Computed values

Formula; Space group; Theory; Heat of formation [eV/atom]
Li2TiSiO5; P4/nmm; r2SCAN+D4; -2.99